First-principles data

r²SCAN on r²SCAN+rVV10 geometries predicts that an N atom (bonded to H and 2 C, and to Hf of the surface) of intact adsorbed HNMe2 on hydroxylated m-HfO2(001) at a bridging OH coverage of 7.6 nm⁻² (surface concentration Γ = 0.95 nm⁻²) has a Q_Bader of N (ground state) of -1.20 e, a final-state Bader charge of N, including the core-hole charge of -1.21 e and a Bader electrons gained by the adsorbate upon core-hole creation (overestimates the charge transfer) of 0.16.

r2SCAN gives Cr on Si's site at the Si core of the basal 90° Shockley partial in SiC (P63mc) (4H polytype, Burgers vector 1/3⟨1-100⟩, line along ⟨11-20⟩, glide plane (0001), core structure: glide set, with the double-period reconstruction, one defect per 12.3 Å of line) a nearest-neighbour distance of Cr in the bulk, charge state 0 of 1.95 Å, a Löwdin partial charge of Cr in the bulk for the 0 charge state of 1.12 e, a Hirshfeld μ(Cr), bulk site, charge state 0 of 1.94 Bohr magnetons and a defect-induced volume change upon relaxation in the bulk, charge 0 of 3.0 Å³.